Computed values

The reaction C2H2(g) → C2H2* (addition to dangling bonds; one C atom bonds to the bare site) at a bare Si atom on otherwise H-covered 2×1 surface of 3C-SiC(001) (a neighbouring Si bears H, 1.52 nm² cell) was studied in r²SCAN+rVV10, where its new C-Si bond length in the product equals 1.89 Å.